Computed values

Compound, Case, Theory, Remark, ΔE_B(Zr 3d5/2) relative to the substrate line [eV], "Zr 3d5/2 core-level shift excluding final-state screening, relative to the same line of the substrate [eV]", Final-state contribution to the Zr 3d5/2 core-level shift relative to the substrate peak [eV]
clean m-ZrO2(-111), "surface Zr atom (bonded to 6 O, and to O of the adsorbate; 1.3 Å below the adsorbate-free surface's top heavy atom) beside intact adsorbed AlMe2(OiPr), adsorbed at a surface density of 0.75 × 10¹⁴ per cm²", r2SCAN ΔSCF on r2SCAN+rVV10 geometries, "its lab check passed, but had no case like this; less sure for a transition metal in a compound", 0.06, -0.01, 0.07